TiSnS₂Se₂ [Pm, No. 6], 2D sheet, 1L nanosheet; PBE+D3(BJ); average DOS within approximately ±0.2 eV of the Fermi level: 0.182 states/eV per atom
VReSi₄ [C2/m, No. 12], (100)-oriented surface, 7.7 Å thick layer; PBEsol; average DOS within approximately ±0.2 eV of the Fermi level: 0.675 states/eV per atom
TaMoSe4 [P-6m2], neutral Mo vacancy, 24-atom cell, from the pure elements; PBE (remark: doubtful: it includes the strain energy of another functional's geometry); defect formation energy: 4.99 eV
FeTi₂P₂Cl₂ [Cm, No. 8]; PBEsol (remark: doubtful); formation energy from the elements: -0.88 eV/atom
ordered Ge₀.₅Si₀.₅O₂ [P2₁, No. 4], (001)-oriented surface, 21.1 Å thick layer; LDA; ionization potential: 8.19 eV
TaVO5 [Pmm2], N substituting for O (site 3 of 6), 10% N; PBE; cell spin magnetic moment: 0.905 μB; largest local magnetic moment (spin contribution): 0.439 μB
ordered HgSe₀.₄Te₀.₆ [R3m, No. 160], (112̄0)-oriented surface, 9.0 Å thick layer; PBEsol; surface formation energy: 0.15 J/m²
Ba₂CuO₂Te [P4/mmm, No. 123], neutral barium-site vacancy (V_{Ba}), 24 atoms per supercell; PBE+D3(BJ); average DOS within approximately ±0.4 eV of the Fermi level: 0.437 states/eV per atom
cristobalite-type BPO₄, silicon on the boron site (Si_{B}), 1 of 5 replaced; optB88-vdW; calculated largest gap near EF: 5.516 eV; calculated E_gap (HOMO-LUMO): 0.174 eV
ZnO, nitrogen on the oxygen site (N_{O}), 12.5% N doping; PBEsol (remark: doubtful: the moment doesn't fit the electron count, so bands are partly filled on this k-mesh); cell spin magnetic moment: 0.636 μB; largest local magnetic moment (spin contribution): 0.224 μB
ordered Ga₀.₇₅Al₀.₂₅N [C2/m, No. 12], (010)-oriented surface, 6.0 Å thick layer; r2SCAN+D4; surface formation energy: 2.53 J/m²
CaS [R3̄m, No. 166], neutral sulfur-site vacancy (V_{S}), biaxially strained by +1.2% in the (111) plane, cell of 32 atoms; HSE06@PBE; calculated largest gap near EF: 2.581 eV; calculated E_gap (HOMO-LUMO): 1.003 eV; vs experiment: undoped CaS (Fm-3m): band gap = 4.41 eV